compound  symmetry  system  method  remark  result
WCo₅  P6̄2m, no. 189  -  PBEsol+DMFT  -  largest lasting moment of a d shell in the paramagnet 0.405 μB; largest instantaneous moment of a d shell 1.526 μB; mass enhancement of the quasiparticles 1.688
LuTi₂AlGa₃  Fmm2, no. 42  -  r²SCAN  -  volume 17 Å³ per atom
CsRbHg₂Bi₂  P4mm, no. 99  -  HISS+SOC  -  volume 39 Å³ per atom
Zr₂NbIn  P4/mmm, no. 123  -  PBEsol+DMFT  -  largest lasting moment of a d shell in the paramagnet 0.170 μB; largest instantaneous moment of a d shell 1.742 μB; mass enhancement of the quasiparticles 1.064
Ge₃O₄  P2₁/c, no. 14  uniaxial strain ∥ [001]: -0.75%  r2SCAN+rVV10  -  lowest optical phonon at the zone centre (negative if imaginary) 107.3 cm⁻¹
Cs₂O₈IBr  I4̄m2, no. 119  (001) plane strained biaxially by +1.5%, remaining dimensions unchanged  DD-RSH-CAM  -  calculated band gap 8.2 eV
PdNi₄  I4/m, no. 87  -  PBEsol  -  magnetic moment 0.6 μB per atom
Te₂AsPSe  C2/m, no. 12  -  r2SCAN+D3(BJ)  -  electron effective mass 0.12 electron masses
Hf₂SiGe  Amm2, no. 38  -  PBEsol  -  longitudinal speed of sound in a polycrystal 4.872 km/s; transverse speed of sound in a polycrystal 2.760 km/s; elastic Debye temperature 354.3 K
BaMg₂O₃  Immm, no. 71  under 12 GPa  r²SCAN  without LO-TO splitting  highest zone-center phonon 615 cm⁻¹
CaFeOSe  P2₁, no. 4  -  r²SCAN  -  volume 19 Å³ per atom
Ta₂Si (ditantalum silicide)  P3̄m1, no. 164  (101̄0) plane strained biaxially by -3%, remaining dimensions unchanged  r2SCAN+rVV10  -  density of states within about 0.2 eV of the Fermi level 0.358 states/eV per atom; mean Fermi velocity 5.717 10⁵ m/s; energy relative to the unstrained cell 43.89 meV/atom; mean in-plane stress, positive in tension -14.38 GPa
Cr₂GaB  P6₃/mmc, no. 194  -  r²SCAN  -  lowest optical phonon at the zone centre (negative if imaginary) 108.9 cm⁻¹
TaAu₅  P6̄2m, no. 189  -  HSE06  -  volume 17 Å³ per atom
BaAu3Si  R3m  -  PBEsol  doubtful: the cell is unstable against strain in DFT  elastic constant C11 117.8 GPa; elastic constant C12 109.4 GPa; elastic constant C13 58.70 GPa; elastic constant C33 97.05 GPa; elastic constant C44 -2.87 GPa
Cr3Si  Pm-3n  -  OFR2  -  density of states within about 0.2 eV of the Fermi level 0.672 states/eV per atom